Computed values

clean cubic TaN(100) in a distorted geometry, surface Ta atom (bonded to 5 N, and to F of the adsorbate; 0.5 Å below the adsorbate-free surface's top heavy atom; one of 2 alike) beside reacted CF4 (split into CF2 (on Ta) and 2 × F (on Ta)), adsorbate coverage of 0.65 per nm² by RPBE ΔSCF on r2SCAN+rVV10 geometries (remark: its lab check passed, but had no case like this; the thin slab distorts; the surface is metastable, as it has a lower form; the slab is probably too thin, so it may be 0.4 eV off; other products may be lower) => core-level Ta 4f7/2 binding-energy shift (relative to the substrate's own line) 0.26 eV